Simulation summary

| Compound | Space group | Case | Functional | Remark | Energy of substitution [eV] |
|---|---|---|---|---|---|
| CuO | P42/mmc | In replacing Cu, 1/16 substitution | PBE | - | -0.81 |
| marcasite-type OsAs2 | - | C replacing As, 1/16 substitution | rev-vdW-DF2 | doubtful: it includes the strain energy of another functional's geometry | 3.74 |
| BaSrZrTiO6 | P42/m | vanadium replacing Zr, 1/4 substitution | PBEsol | - | 3.09 |
| HfCr3N4 | Pm-3m | Nb replacing Cr, 1/12 substitution | PBEsol | not the ground state; doubtful | -1.68 |
| HgReO3 | Pm-3m | Ga substituting for Re, 1 in 8 | AM05 | doubtful: it includes the strain energy of another functional's geometry | -0.86 |
| 1T-HfS2 | P-3m1 | Zr substituting for Hf, 1 in 9 | PBE+D3(BJ)-ATM | - | 0.05 |
| MgZn5O6 | P3m1 | N replacing O (site 2 of 6), 1/18 substitution | PBE | - | 4.50 |
| HfZrTi2Si8 | Cm | Nb substituting for Ti, 1 in 4 | PBEsol | - | 0.51 |
| WZ AlAs | - | Si replacing Al, 1/24 substitution | PET-OMat-S (machine-learned potential) | - | 1.30 |
| TiSnS4 | Imma | Zr replacing Sn, 1/6 substitution | PET-OMat-S (machine-learned potential) | - | -3.59 |
| BN | P-6m2 | C substituting for N (site 2 of 2), 1 in 18 | LDA | doubtful: it includes the strain energy of another functional's geometry | 5.51 |
| Cd2GeSiO6 | R3 | Sb substituting for Si, 1 in 4 | PET-OMat-S (machine-learned potential) | - | 4.09 |